DFT results

* Ca1 F2 (space group Fm-3m), F(i)-F(i) pair, global-minimum configuration found for each charge state: HSE06 (remark: the spin is unsure; the supercell may bias an open shell's anisotropy; not checked against measurements) lower bound over defect orientations of the formation energy change per unit tensile biaxial strain in the (001) plane, charge +1, Fermi level at VBM -166 meV/%, largest (most positive) strain derivative of the formation energy among defect orientations, (001) biaxial tension, charge state +1, Fermi level at the valence band maximum -157 meV/%, lowest slope of formation energy vs. tensile strain among defect orientations, uniaxial stress along [110], charge +1, Fermi level at the valence band maximum -52 meV/%, maximum strain derivative of the defect formation energy over orientations, uniaxial tension along [110], charge state +1, Fermi level at the VBM -29 meV/%
* monoclinic ZrO2, Cl(O)-Ta(Zr) pair, global-minimum configuration found for each charge state: r²SCAN (remark: the supercell may bias an open shell's anisotropy; not checked against measurements) formation energy sensitivity to equibiaxial tensile strain in the (001) plane for the defect with charge 0, ∂E_form/∂ε -193 meV/%, slope of defect formation energy vs. axial tensile strain, uniaxial stress in the [100] direction, q = 0 -17 meV/%